Simulation summary

trigonal SrCa$_2$Se$_3$ (P$\bar{3}$m1), keeping the SrCa$_2$S$_3$ lattice by PBEsol -> theoretical electronic band gap 1.54 eV